First-principles data

tetragonal ordered Hf0.5Zr0.5O2 in I41/a, #88 was studied in DFT (PBE), where its relative energy vs. the Pc polymorph equals 45.69 meV per atom. M-type LuTaO4 was studied in DFT (PBE), where its relative energy vs. the Pc polymorph equals -19.77 meV per atom.